DFT results

At the HSEsol level, a neutral Bi vacancy (V(Bi)) in Mg2BiO4 in I41/amd (supercell size: 28 atoms) (remark: doubtful: the run may have ended in a false, metastable or unconverged electronic or spin state) shows a density of states within about 0.4 eV of the Fermi level of 0.263 states/eV per atom.
According to HSEsol, Cu10Sn3 in P63/m has a density of states within about 0.4 eV of the Fermi level of 0.172 states/eV per atom.
According to OFR2, a neutral Y interstitial in Y3Zr3TaN8 in R-3m (60-atom cell) (remark: doubtful) has a density of states within about 0.4 eV of the Fermi level of 0.162 states/eV per atom.
According to r2SCAN, N replacing S (N(S)) (site 2 of 2) in La8As3PS4 in R-3m (1 of 8 replaced) has a density of states within about 0.4 eV of the Fermi level of 0.351 states/eV per atom.
According to HSE06, a neutral Se vacancy in Bi3Se3O in P63/m (28-atom cell) has a density of states within about 0.4 eV of the Fermi level of 0.238 states/eV per atom.
At the mBEEF level, Nb3In in Pm-3n shows a density of states within about 0.4 eV of the Fermi level of 1.260 states/eV per atom.
At the WC level, Ti7VC4 in R3m shows a density of states within about 0.4 eV of the Fermi level of 0.642 states/eV per atom.
According to PBEsol, a neutral Sn self-interstitial (Sn(i)) in Mg14NiSn in Amm2 (supercell size: 32 atoms) has a density of states within about 0.4 eV of the Fermi level of 0.407 states/eV per atom.
According to r2SCAN, neutral H in an interstitial position (H(i)) in Pd3Al in P4/mbm (supercell size: 32 atoms) has a density of states within about 0.4 eV of the Fermi level of 0.464 states/eV per atom.
At the r2SCAN+SOC level, a neutral Ta vacancy (V(Ta)) in PdTa2Te6 in C2/m (supercell size: 27 atoms) shows a density of states within about 0.4 eV of the Fermi level of 0.400 states/eV per atom.
According to TM, Hf3In4 in P4/mbm has a density of states within about 0.4 eV of the Fermi level of 0.678 states/eV per atom.
At the BEEF-vdW level, Hf substituting for Ta in Ta in Im-3m (1 in 32) shows a density of states within about 0.4 eV of the Fermi level of 1.364 states/eV per atom.
At the r2SCAN level, Ti3MoCo2Cu2 in P4mm shows a density of states within about 0.4 eV of the Fermi level of 0.673 states/eV per atom.
At the r2SCAN+SOC level, TiTa3 in P4/mmm shows a density of states within about 0.4 eV of the Fermi level of 1.448 states/eV per atom.
At the r2SCAN level, Ag4GeSb3Te8 in R-3m shows a density of states within about 0.4 eV of the Fermi level of 0.274 states/eV per atom.
According to HSE06, Co replacing Ru (Co(Ru)) in CaRu2Ga3 in Cmcm (1 of 8 replaced) has a density of states within about 0.4 eV of the Fermi level of 0.401 states/eV per atom.
At the r2SCAN level, Pd replacing Ag (Pd(Ag)) (next to 8 Ag and 4 Ga) in Ag6GaSn in P4/mmm (1 of 24 replaced) shows a density of states within about 0.4 eV of the Fermi level of 0.298 states/eV per atom.
According to r2SCAN+SOC, Al replacing Ga (Al(Ga)) in LaY2Ga6 in P-31m (1 of 18 replaced) has a density of states within about 0.4 eV of the Fermi level of 0.404 states/eV per atom.
According to r2SCAN, FePdNi in I4mm has a density of states within about 0.4 eV of the Fermi level of 0.723 states/eV per atom, a spin polarisation near the Fermi level of -59.41 % and a largest spin moment on one atom of 3.187 μB.
According to HISS, neutral Ar in an interstitial position (Ar(i)) in YAlSi in I41md (supercell size: 30 atoms) has a density of states within about 0.4 eV of the Fermi level of 0.269 states/eV per atom.
At the AM05 level, a neutral Au vacancy (V(Au)) (next to 11 Au, 1 Ba and 1 Zn) in BaAu11Zn in P-1 (supercell size: 26 atoms) shows a density of states within about 0.4 eV of the Fermi level of 0.271 states/eV per atom.
At the PBEsol level, YbBi2O4Br in P4/mmm shows a density of states within about 0.4 eV of the Fermi level of 0.458 states/eV per atom.
According to LDA, In2Sn2BiSb in P-4m2 (remark: doubtful) has a density of states within about 0.4 eV of the Fermi level of 0.312 states/eV per atom.
According to TASK, a neutral Te vacancy (site 1 of 4) in VPt3Te8 in P-3m1 (36-atom cell) has a density of states within about 0.4 eV of the Fermi level of 0.340 states/eV per atom, a spin polarisation near the Fermi level of 39.57 %, a net spin moment of the cell of 6.104 μB and a largest spin moment on one atom of 2.514 μB.